Simulation summary

r2SCAN, Reuss's bound at 300 K gives Y2Zn15Ga2 in R-3m, rhombohedral a bulk modulus (Reuss bound) at 300 K calculated with r²SCAN of 85.5 GPa.
r2SCAN, Reuss's bound at 300 K gives fcc samarium metal a bulk modulus (Reuss bound) at 300 K calculated with r²SCAN of 34.7 GPa. Experiment gives Sm (R-3m) a bulk modulus of 38 GPa (293 K, adiabatic).
r2SCAN, Reuss's bound at 300 K predicts that Nb3Al2N in P4132 has a bulk modulus (Reuss bound) at 300 K calculated with r²SCAN of 200.7 GPa.
r2SCAN, Reuss's bound at 300 K gives Zr2TcCo in Fm-3m, cubic a bulk modulus (Reuss bound) at 300 K calculated with r²SCAN of 153.5 GPa.